Simulation summary

When Ba2ThSe4 [Pbam] is calculated with HSE06, the calculated least direct gap is 2.83 eV.
We ran r2SCAN on the ThMnCo4(041) surface [Cmmm] and found that its work function is 3.8 eV.
We ran Boltzmann equation in r2SCAN+U on CuCrO4 [Cmcm] and found that its share of the lattice thermal conductivity that is tunnelling between modes at 300 K by the Boltzmann equation in r2SCAN+U is 6.00 % and its mean width of the phonons, as a share of their frequency, at 300 K by the Boltzmann equation in r2SCAN+U is 2.60 %.
When BaAuO2 [C2/m] is calculated with r2SCAN, the volume is 18 Å³/atom.
When defect chalcopyrite CdGa2Te4 is calculated with r2SCAN, the lattice thermal conductivity along a at 300 K by the Boltzmann equation in r2SCAN is 3.39 W/(m K), the lattice thermal conductivity along b at 300 K by the Boltzmann equation in r2SCAN is 3.39 W/(m K), the lattice thermal conductivity along c at 300 K by the Boltzmann equation in r2SCAN is 4.03 W/(m K), the free path beyond which half of the heat is carried at 300 K by the Boltzmann equation in r2SCAN is 92.1 nm, the mean lattice thermal conductivity with one isotope of each element at 300 K by the Boltzmann equation in r2SCAN is 3.66 W/(m K) and the share of the heat-carrying phonons' scattering that is by four-phonon collisions at 300 K by the Boltzmann equation in r2SCAN is 9.6 %.
We ran HSE06 on Tm2Si2O7 [C2/m] (remark: 4f levels left out) and found that its calculated band gap is 6.7 eV.
We ran HSE06 on CdZn2S3 [Cc] (temperature: 300) and found that its lattice thermal conductivity along c at 300 K by the Boltzmann equation in HSE06 is 12.25 W/(m K).
We ran r2SCAN, from the Fermi surface on MoZn3 [Pm-3m] and found that its mean plasma frequency is 4.01 eV.
When Dy5Ru2Te2 [Cmce] is calculated with r2SCAN, the volume is 26 Å³/atom.
We ran r2SCAN on the monoclinic FeGe(310) surface and found that its surface energy is 1.4 J/m2.
We ran r2SCAN on the Co3GaGe2(0001) surface [P6/mmm] and found that its surface energy is 1.4 J/m2.
We ran r2SCAN on Si and found that its density is 2.32 g/cm³, its energy above competing phases is -1 meV/atom and its cohesive energy is 4.67 eV/atom. Measurements on it find a density of 2329 kg/m³ (diamond cubic, 298 K) and a cohesive energy of 450 kJ/mol (enthalpy of sublimation).